formula  symmetry  theory  energy of formation [eV/atom]  experiment
rock-salt LaTe  Fm-3m, #225  r2SCAN+rVV10  -1.84  formation enthalpy -279.2 kJ/mol (298 K, Knudsen effusion mass spectrometry)